Relaxed structures from a DFT study of antisite disorder in Al2Sc (Fd-3m); long-range order parameter 0.01, where 1 is ordered and 0 random

They can include metastable forms, forms that only their symmetry keeps from distorting, and reference structures, such as a clean host or a free molecule. Many lattices were held, and may come from another functional. Learned potentials proposed many of the starting structures, and made any amorphous part.

A periodic cell (136 Al and 68 Sc atoms), relaxed in PBEsol with the lattice free:
204
Lattice="4.411 -11.5398 8.0089 -11.8645 -7.4727 -4.3531 7.0321 -7.4699 -14.7874" pbc="T T T"
Al -4.28 -14.936 -17.661
Al 1.432 -11.365 -16.665
Al -5.078 -13.406 -15.628
Al -3.466 -16.595 -15.51
Al 0.23 -14.874 -14.816
Al -2.506 -14.233 -14.77
Sc -0.545 -12.205 -14.769
Al 3.952 -11.254 -14.443
Al 3.206 -8.706 -14.115
Al 0.377 -17.508 -13.999
Sc -3.44 -11.609 -13.994
Al -1.969 -19 -13.801
Al 2.563 -15.609 -13.753
Sc -5.188 -15.337 -13.491
Sc -6.529 -12.301 -13.368
Al -2.39 -16.498 -12.816
Al -0.712 -21.062 -12.676
Sc 1.856 -12.895 -12.749
Sc 5.741 -9.664 -12.345
Al -0.035 -10.834 -12.185
Sc 0.411 -15.625 -11.955
Sc -1.73 -13.593 -11.99
Al 2.494 -17.565 -11.9
Sc 6.652 -13.906 -11.858
Al 2.607 -10.164 -11.842
Al 4.508 -12.099 -11.562
Sc -0.211 -18.626 -11.387
Al -3.463 -10.222 -11.442
Al -3.242 -18.734 -11.284
Sc 3.493 -14.903 -10.952
Sc -4.639 -12.92 -10.955
Sc -4.428 -16.263 -10.661
Al 4.322 -7.172 -10.654
Al -0.942 -8.753 -10.559
Sc -1.003 -23.977 -10.355
Al 4.546 -17.791 -10.264
Al 1.701 -7.919 -10.292
Sc -2.71 -21.361 -10.215
Al 2.684 -19.69 -10.204
Sc 0.494 -21.324 -10.067
Al -1.562 -16.408 -10.092
Al 0.839 -13.876 -9.928
Sc 6.98 -11.08 -9.849
Sc -1.373 -11.474 -9.662
Al 4.287 -9.821 -9.667
Al 5.127 -20.477 -9.645
Sc 7.028 -16.018 -9.494
Sc -7.286 -12.131 -9.472
Al 5.319 -13.495 -9.287
Al 2.949 -12.264 -9.345
Sc 1.573 -16.971 -9.206
Al -2.828 -14.08 -9.175
Al 1.771 -24.096 -9.145
Al -4.686 -10.73 -8.911
Al 1.472 -10.095 -8.766
Al -5.448 -14.559 -8.648
Al 7.886 -13.376 -8.56
Sc -1.653 -18.873 -8.401
Al 4.375 -16.042 -8.449
Al 9.615 -15.626 -8.355
Al 2.802 -21.619 -8.263
Al 3.011 -6.798 -8.303
Al -2.396 -9.266 -8.233
Al 8.816 -18.158 -7.984
Al -3.536 -16.823 -8.014
Al 1.033 -19.601 -7.871
Al 6.131 -18.406 -7.875
Al -0.94 -22.043 -7.822
Al 0.496 -12.505 -7.77
Sc 0.158 -7.693 -7.826
Sc -0.637 -15.123 -7.691
Al 3.515 -18.727 -7.638
Sc 5.515 -11.369 -7.258
Sc 2.625 -14.346 -7.238
Sc -7.589 -9.906 -7.127
Al -3.28 -21.231 -6.886
Al 5.176 -21.086 -6.92
Sc -2.535 -12.009 -6.882
Al -4.809 -8.749 -6.942
Al 5.91 -14.293 -6.825
Sc -2.817 -6.588 -6.85
Al -3.455 -14.721 -6.564
Al 4.959 -7.367 -6.625
Sc -5.902 -12.846 -6.485
Al 2.722 -11.458 -6.542
Al 7.709 -16.336 -6.435
Sc -6.017 -16.19 -6.345
Sc 0.041 -10.313 -6.29
Sc 1.179 -17.328 -6.152
Al 2.469 -8.759 -6.197
Al -1.781 -17.116 -5.891
Al -0.359 -5.346 -5.876
Sc 4.584 -16.744 -5.784
Al 2.165 -6.075 -5.792
Sc -4.083 -18.772 -5.747
Al -2.39 -9.226 -5.585
Sc 2.601 -20.509 -5.506
Sc -0.544 -20.108 -5.545
Al 9.33 -18.576 -5.242
Al -7.965 -14.328 -5.154
Al -1.209 -14.289 -4.943
Al 1.169 -12.868 -4.931
Al 4.971 -9.75 -4.883
Sc -9.386 -7.101 -4.943
Al 5.112 -19.629 -4.76
Sc 4.232 -13.27 -4.771
Sc -4.889 -10.558 -4.675
Al 2.065 -3.427 -4.577
Al -3.723 -13.151 -4.527
Al -7.033 -8.653 -4.541
Sc 0.02 -7.842 -4.518
Sc 7.029 -11.861 -4.415
Al 6.786 -17.759 -4.306
Al 6.636 -14.784 -4.315
Al -4.659 -7.364 -4.316
Sc -8.31 -11.378 -4.207
Al -2.305 -6.02 -4.155
Al -6.297 -18.098 -4.131
Al 2.82 -18.138 -3.991
Al 8.941 -16.152 -3.972
Sc -3.924 -16.181 -3.908
Sc -1.354 -11.433 -3.779
Sc 1.964 -15.477 -3.657
Sc 2.163 -10.243 -3.706
Sc 3.628 -7.48 -3.701
Al -10.588 -9.78 -3.637
Al -2.258 -18.63 -3.533
Al -6.158 -13.076 -3.488
Sc -1.949 -21.442 -3.377
Al -0.754 -16.453 -3.372
Al 0.381 -5.216 -3.227
Al -2.885 -8.947 -3.067
Al 4.672 -16.073 -3.029
Sc -6.863 -6.222 -2.754
Sc -7.553 -15.817 -2.658
Al 3.129 -4.967 -2.563
Al 2.786 -12.879 -2.493
Al 4.859 -11.277 -2.527
Al -2.427 -14.05 -2.408
Al 0.161 -13.679 -2.378
Sc -4.798 -20.013 -2.345
Al -8.613 -8.262 -2.344
Sc 0.558 -18.975 -2.217
Al -3.964 -11.682 -2.199
Al -2.24 -4.166 -2.233
Al -0.322 -9.364 -2.092
Al 7.191 -16.212 -2.017
Sc -5.58 -9.259 -1.86
Al 1.396 -7.3 -1.862
Al -1.304 -6.811 -1.9
Al -5.003 -14.694 -1.789
Al 1.4 -3.069 -1.823
Al 2.888 -17.523 -1.414
Al -5.296 -17.287 -1.396
Al -2.687 -16.593 -1.377
Sc 5.72 -13.781 -1.447
Al -8.189 -10.647 -1.434
Sc -4.089 -6.324 -1.376
Al 1.117 -11.32 -1.271
Al -1.996 -19.903 -1.148
Al 0.593 -16.08 -0.959
Al 3.024 -14.851 -0.911
Al 3.151 -9.47 -0.903
Sc -1.546 -11.767 -0.673
Sc -0.996 -1.47 -0.699
Al -2.619 -8.886 -0.573
Sc -6.409 -12.565 -0.497
Al 5.181 -16.571 -0.37
Sc -0.207 -4.748 -0.097
Al -3.638 -13.579 0.119
Al -1.026 -17.798 0.224
Al -6.805 -15.396 0.186
Al -0.196 -7.773 0.312
Al -3.724 -18.696 0.391
Al 0.393 -13.566 0.37
Sc 3.135 -12.284 0.438
Al -6.149 -19.835 0.541
Al -4.018 -10.949 0.462
Al 7.395 -15.319 0.654
Al -4.288 -16.189 0.965
Al -1.698 -15.19 0.997
Al 2.017 -6.447 1.017
Al -2.467 -6.455 1.069
Al 4.852 -14.4 1.246
Al 0.53 -11.068 1.298
Al 2.066 -15.251 1.554
Al -7.406 -17.782 1.894
Sc -1.691 -9.448 2.023
Al -5.134 -13.102 2.227
Sc -1.938 -12.545 2.318
Al 1.167 -8.721 2.413
Al 1.291 -4.249 2.437
Al -2.367 -17.527 2.502
Al 4.423 -11.37 2.732
Al -5.984 -15.777 2.798
Al 1.219 -13.151 2.903
Sc -0.156 -15.827 3.494
Sc -3.403 -15.079 3.73
Sc 3.727 -14.292 3.822
Sc 2.539 -6.57 3.921
Al 0.028 -11.068 4.049
Al 2.941 -9.431 4.098
Al 2.797 -11.906 4.714
Sc 0.688 -13.285 5.88

A periodic cell (136 Al and 68 Sc atoms), relaxed in PBEsol with the lattice free:
204
Lattice="7.9792 -11.2736 4.1333 -14.8027 -3.1213 3.7601 -0.0283 -7.5019 -16.3932" pbc="T T T"
Sc -3.49 -8.587 -14.808
Sc -0.478 -8.626 -14.086
Sc -2.619 -11.394 -13.223
Al -5.591 -9.709 -13.137
Al 3.498 -14.871 -12.756
Al 0.393 -11.199 -12.799
Al -2.133 -6.534 -12.331
Al -13.156 -11.131 -12.19
Al -10.718 -12.526 -11.909
Al 1.436 -13.377 -11.69
Al -3.067 -9.005 -11.701
Sc -7.933 -11.17 -11.644
Al -1.341 -15.123 -11.403
Al -4.919 -11.623 -11.308
Al -0.338 -8.9 -11.288
Al 0.267 -5.922 -11.264
Al -3.575 -16.419 -11.136
Al -10.669 -10.014 -11.059
Al -8.677 -14.216 -11.04
Sc 4.552 -16.719 -10.69
Sc 1.427 -18.728 -10.527
Al -6.056 -13.931 -10.544
Al -1.657 -11.218 -10.476
Al 3.891 -13.742 -10.36
Al -3.907 -6.343 -10.257
Sc -5.732 -8.785 -10.238
Sc 1.627 -15.703 -9.991
Al 1.855 -8.232 -9.96
Al 1.028 -11.194 -9.918
Sc -3.267 -13.479 -9.752
Sc -11.083 -14.929 -9.514
Al -9.532 -12.31 -9.495
Sc -5.741 -16.715 -9.369
Al -0.358 -13.523 -9.36
Al -12.515 -12.331 -9.371
Al -8.572 -9.768 -9.352
Al -12.904 -9.665 -9.426
Al -1.269 -6.6 -9.31
Al -3.14 -18.219 -9.149
Al 6.251 -14.719 -9.037
Sc -1.334 -16.133 -8.794
Al -3.929 -10.765 -8.798
Sc -6.57 -11.749 -8.64
Al -0.688 -9.323 -8.613
Al 3.136 -18.299 -8.486
Sc -8.383 -7.242 -8.499
Sc -8.018 -14.644 -8.428
Al -3.277 -8.21 -8.437
Sc -8.466 -17.851 -8.328
Al -5.625 -6.56 -8.192
Al 3.825 -15.68 -8.055
Sc 3.175 -10.986 -8.079
Al 2.033 -13.643 -8.02
Al -10.897 -10.738 -7.854
Sc -5.079 -19.506 -7.797
Al -5.239 -14.227 -7.769
Sc -0.76 -19.13 -7.669
Al -1.808 -11.871 -7.683
Al -3.084 -5.455 -7.703
Al 4.765 -13.122 -7.451
Al -5.703 -9.321 -7.304
Al 1.79 -8.638 -7.22
Sc -0.52 -4.288 -7.169
Al -11.365 -13.441 -7.093
Al -3.909 -16.82 -7.018
Al -2.676 -14.317 -6.981
Al -8.921 -12.368 -6.999
Al 0.614 -11.122 -6.986
Sc -11.764 -8.315 -6.921
Sc 1.344 -16.787 -6.803
Al -6.654 -16.305 -6.654
Al -9.006 -9.234 -6.555
Sc -0.725 -7.222 -6.644
Al -7.348 -19.925 -6.289
Al -2.612 -9.624 -6.256
Sc 5.914 -15.271 -6.071
Al -1.297 -16.366 -5.977
Sc -5.285 -4.769 -5.951
Al -9.234 -14.913 -5.889
Al -7.025 -7.291 -5.907
Al -9.696 -6.558 -5.903
Sc 0.212 -13.702 -5.814
Sc -4.276 -12.078 -5.807
Al -6.868 -13.579 -5.692
Al -7.224 -10.973 -5.675
Sc -4.042 -7.375 -5.723
Al -2.988 -18.97 -5.632
Al 3.864 -9.824 -5.606
Al 3.016 -12.444 -5.49
Al 5.804 -12.015 -5.164
Al 2.802 -15.205 -5.038
Al -4.728 -14.994 -4.962
Al -1.258 -11.378 -4.942
Al -2.412 -5.182 -4.852
Sc -10.315 -11.312 -4.818
Al 1.636 -7.46 -4.779
Sc -5.561 -17.919 -4.706
Al -13.414 -9.199 -4.718
Al -5.58 -9.359 -4.463
Al -10.712 -8.574 -4.392
Al -2.199 -14.149 -4.303
Al -8.057 -5.312 -4.33
Sc 1.357 -10.413 -4.125
Sc -12.04 -5.997 -4.068
Sc -1.206 -8.096 -3.963
Sc 0.365 -4.787 -3.962
Al -2.861 -16.856 -3.878
Al 4.76 -13.982 -3.569
Al -7.283 -15.871 -3.521
Al -8.756 -13.465 -3.545
Al -8.185 -9.235 -3.537
Al -6.039 -6.682 -3.525
Al 4.01 -8.306 -3.357
Al -1.854 -2.988 -3.376
Sc 0.01 -15.723 -3.316
Al 1.948 -13.383 -3.21
Sc -3.266 -10.189 -3.202
Sc -6.497 -11.683 -3.032
Al -3.624 -7.062 -2.951
Sc -4.473 -4.19 -2.874
Sc 4.232 -11.097 -2.763
Al -3.935 -12.975 -2.714
Sc -0.887 -12.571 -2.466
Al 0.947 -7.076 -2.361
Al -4.789 -15.752 -2.33
Al -12.721 -8.364 -2.333
Al -9.853 -4.83 -2.345
Al -10.664 -10.226 -2.156
Al -10.151 -7.499 -2.135
Al -7.232 -4.002 -2.068
Al -6.074 -18.162 -1.881
Al 6.583 -13.07 -1.737
Sc -5.795 -8.96 -1.559
Sc -1.624 -5.48 -1.649
Sc -0.551 -9.793 -1.512
Al -7.733 -6.802 -1.549
Al 2.275 -9.129 -1.383
Al 1.57 -11.632 -1.27
Al 1.274 -4.733 -1.177
Sc -2.203 -14.883 -1.148
Al -12.183 -6.084 -1.062
Al -8.446 -12.436 -0.86
Al -2.743 -8.304 -0.858
Sc -0.381 -2.277 -0.914
Sc 3.876 -13.425 -0.834
Al -8.533 -9.558 -0.758
Al 4.964 -9.018 -0.771
Al 0.867 -14.204 -0.689
Al 3.171 -6.576 -0.649
Sc -5.062 -6.055 -0.639
Sc -5.676 -13.561 -0.49
Al -6.847 -16.192 -0.41
Sc -3.512 -11.19 -0.083
Al -3.177 -3.707 0.045
Al -14.25 -5.025 0.091
Sc -5.877 -2.487 0.068
Al -9.773 -6.081 0.196
Sc 0.117 -7.357 0.286
Al -0.834 -12.273 0.44
Al 3.573 -10.901 0.425
Sc -11.239 -8.602 0.378
Sc 6.436 -11.261 0.471
Al -7.348 -4.86 0.485
Al -6.496 -10.732 0.722
Al 0.847 -10.09 0.959
Al -4.582 -8.349 1.022
Al -2.709 -6.239 1.049
Al -0.634 -4.419 0.955
Al 1.809 -3.187 0.994
Sc -7.311 -7.771 1.089
Al 2.808 -8.352 1.242
Al -3.242 -13.905 1.297
Al 1.958 -12.847 1.423
Al -7.773 -13.336 1.599
Al -5.653 -15.317 1.81
Al 1.81 -5.85 1.871
Sc -12.048 -5.461 1.86
Al -5.075 -4.587 1.948
Al -8.945 -9.87 2.091
Al 5.25 -9.078 2.052
Sc -1.899 -9.041 2.08
Al -8.082 -2.226 2.202
Al -5.298 -12.601 2.321
Al -9.231 -4.597 2.277
Sc 4.632 -12.669 2.569
Al -2.531 -11.773 2.739
Al -4.618 -9.996 2.919
Al -0.816 -6.255 2.868
Al 0.218 -11.588 3.044
Sc -9.901 -7.365 3.018
Al -7.08 -5.979 3.243
Sc 2.989 -10.408 3.261
Sc 0.808 -8.529 3.39
Sc -4.189 -6.771 3.52
Al -4.054 -14.53 3.941
Sc -1.304 -14.122 3.866
Sc 6.83 -10.54 3.852
Sc -7.357 -11.435 4.035
Sc -6.835 -8.589 4.146
Sc -4.561 -11.708 5.107
Sc -1.33 -10.816 5.177
Al -9.514 -9.458 5.224
Al -5.83 -14.189 5.87
Sc -2.97 -13.669 6.704

A periodic cell (136 Al and 68 Sc atoms), relaxed in PBEsol with the lattice free:
204
Lattice="0.6847 15.6228 0.53 3.9632 -4.2638 -15.0531 -15.7176 -4.7195 -3.6139" pbc="T T T"
Al -10.814 -4.298 -17.949
Al -11.064 6.537 -17.569
Sc -9.65 3.919 -17.531
Al -8.418 6.694 -16.913
Al -6.26 -3.114 -16.72
Al -5.731 7.598 -16.596
Al -10.651 -1.152 -16.491
Al -4.877 -0.254 -16.481
Al -9.507 1.268 -16.308
Sc -6.774 1.973 -16.316
Sc -4.81 4.678 -16.254
Al -11.793 -7.342 -16.178
Al -9.501 -6.257 -16.175
Al -2.689 -1.516 -15.866
Al -6.742 -5.685 -15.603
Al -9.273 -3.627 -15.616
Al -7.713 4.495 -15.405
Sc -7.764 -0.993 -15.35
Al -4.018 -3.964 -15.199
Sc -1.966 3.585 -15.222
Sc 0.092 -0.607 -15.065
Al -4.297 2.099 -15.085
Sc 1.186 7.959 -14.971
Al -3.522 8.956 -14.919
Al -9.951 5.983 -14.793
Al 2.734 -1.675 -14.747
Sc -10.766 3.256 -14.584
Al 0.659 5.039 -14.582
Al -11.726 -5.248 -14.435
Al -11.767 -2.542 -14.441
Al -7.516 7.366 -14.363
Al 2.852 3.56 -14.342
Sc -1.911 6.719 -14.309
Sc 0.915 -4.162 -14.161
Al -4.726 -1.494 -14.163
Al -2.366 0.523 -14.221
Al -5.043 6.441 -14.134
Al -6.982 -3.351 -14.032
Al -8.327 1.836 -13.99
Sc -10.848 0.125 -13.93
Al -8.823 -5.834 -13.684
Sc 0.247 2.17 -13.481
Sc -1.946 -2.547 -13.298
Al -5.898 0.747 -13.323
Sc -6.095 3.595 -13.175
Sc 3.421 6.185 -13.067
Al -11.585 7.704 -13.071
Al 3.195 9.031 -13.124
Sc -1.279 9.781 -13.101
Al -9.604 -2.668 -12.924
Al -6.179 -5.52 -12.833
Al 2.687 0.864 -12.82
Al -8.812 4.541 -12.777
Al -12.649 1.83 -12.556
Al -4.463 -3.545 -12.509
Al -8.572 -0.276 -12.464
Al -1.104 4.607 -12.47
Al 0.571 6.67 -12.525
Al -3.807 8.085 -12.454
Al -9.171 7.235 -12.269
Sc -2.952 2.314 -12.181
Sc -11.739 4.845 -12.22
Al -12.313 -3.741 -12.117
Al -6.337 -1.614 -12.076
Sc 1.373 -1.794 -11.964
Al -0.985 0.016 -12.037
Al -10.805 -5.978 -11.904
Al -6.668 6.123 -11.927
Sc -3.826 5.321 -11.801
Sc -9.892 2.22 -11.652
Sc 1.922 4.031 -11.73
Al -8.505 -4.703 -11.319
Al -1.531 7.513 -11.28
Sc -3.828 -0.57 -11.181
Al 2.971 10.862 -11.144
Al 0.205 11.309 -10.986
Sc 1.583 8.487 -10.733
Al -8.333 -2.04 -10.485
Sc -10.79 -0.432 -10.537
Al -5.039 2.968 -10.46
Al -0.474 3.099 -10.528
Al -7.581 3.633 -10.499
Sc -6.903 0.697 -10.422
Sc 1.276 0.953 -10.381
Al -3.103 -3.223 -10.33
Sc -11.459 7.411 -10.251
Sc -6.13 -3.92 -10.171
Sc -6.195 8.458 -10.188
Sc -3.356 9.802 -10.239
Al -10.614 -3.591 -10.054
Al -0.698 -1.797 -10.074
Al -10.107 4.611 -9.987
Al -8.411 6.633 -9.854
Sc -13.171 -2.386 -9.806
Al -12.502 -5.497 -9.739
Al -12.127 2.159 -9.593
Sc 0.159 5.818 -9.578
Al -3.438 7.065 -9.475
Al -1.547 0.92 -9.376
Al -12.683 5.009 -9.234
Sc -5.751 5.555 -9.15
Sc -2.757 4.25 -9.107
Sc -0.773 9.359 -9.091
Al 2.462 3.516 -8.969
Al 1.945 -1.429 -8.933
Al -9.057 1.924 -8.885
Al -5.681 -1.364 -8.789
Sc -9.1 9.271 -8.637
Sc 1.67 11.426 -8.47
Al -8.496 -3.637 -8.405
Al -2.792 -1.299 -8.359
Sc -4.163 1.176 -8.401
Al -14.235 -4.607 -8.059
Al -11.001 -1.862 -8.111
Al -8.567 -0.827 -8.121
Sc -13.92 0.176 -8.039
Al -13.388 7.591 -8.042
Al -8.078 4.532 -7.897
Al -10.178 6.528 -7.853
Sc -0.268 2.992 -7.722
Al -0.963 11.882 -7.72
Al -10.718 3.6 -7.609
Al -7.37 7.322 -7.571
Al 0.835 0.416 -7.455
Al -6.764 1.069 -7.527
Al -1.536 6.984 -7.492
Sc -4.818 8.606 -7.421
Sc -13.858 3.129 -7.21
Sc 1.19 8.006 -7.2
Sc -10.997 0.725 -7.144
Al -5.636 3.587 -7.098
Al 1.613 5.149 -7.138
Sc -3.734 11.861 -7.084
Sc -10.865 -4.486 -6.986
Al 0.105 -2.075 -6.961
Al -3.858 5.847 -6.897
Al -11.438 8.726 -6.751
Al -2.219 9.454 -6.726
Al -3.017 2.98 -6.566
Sc -13.179 -2.317 -6.441
Al -7.261 9.924 -6.386
Al -4.633 -0.969 -6.255
Al -12.191 5.423 -6.317
Sc -1.672 0.388 -6.104
Sc -7.254 -2.963 -5.843
Sc -8.672 2.559 -5.799
Al -9.464 5.204 -5.628
Al -9.063 8.022 -5.558
Sc 0.256 10.716 -5.586
Al -10.156 -1.858 -5.549
Al -7.988 -0.169 -5.532
Sc -1.316 5.016 -5.413
Al -6.161 6.439 -5.402
Al -13.154 0.411 -5.318
Al -11.69 2.835 -5.322
Al -1.696 13.084 -5.3
Al -13.434 7.771 -5.242
Sc -5.244 1.598 -5.095
Al -0.69 8.045 -5.024
Al -4.857 10.135 -4.999
Al -4.315 4.435 -4.758
Al -15.056 2.151 -4.657
Al 0.16 2.547 -4.727
Al -13.085 10.427 -4.728
Al -11.73 -3.619 -4.399
Al -10.247 0.758 -4.348
Sc -3.56 7.42 -4.305
Al -2.315 10.204 -4.265
Al -6.927 3.977 -4.078
Al -2.405 2.358 -4.022
Sc -13.649 4.557 -3.951
Al -11.325 6.503 -4.015
Al -8.574 10.918 -4.031
Al -3.994 12.455 -4.03
Al -14.334 -2.568 -3.861
Al -6.085 -0.921 -3.871
Sc -6.686 8.655 -3.557
Al 0.179 13.955 -3.623
Sc -3.226 -0.764 -3.503
Sc -10.777 9.161 -3.53
Al -10.681 3.987 -3.225
Sc -8.416 6.291 -3.209
Sc -11.96 -1.026 -3.144
Al -7.616 1.469 -3.101
Al -0.946 6.477 -3.038
Sc -8.793 -1.291 -2.86
Al -12.654 1.889 -2.906
Al 0.925 10.539 -2.909
Al -4.824 2.88 -2.629
Al -2.897 4.816 -2.64
Al -1.602 12.034 -2.566
Sc -0.335 0.916 -2.454
Al -5.583 5.628 -2.2
Sc -0.133 3.914 -2.104
Sc -4.255 10.171 -2.134
Al -6.99 11.335 -2.032
Sc -1.179 9.124 -1.877
Al -2.838 1.447 -1.557
Al -3.422 7.276 -1.385
Sc -5.426 0.27 -1.333
Al -5.103 13.066 -1.292
Sc -0.465 14.032 -0.808
Al 0.1 11.345 -0.507
Al -1.608 5.458 -0.359
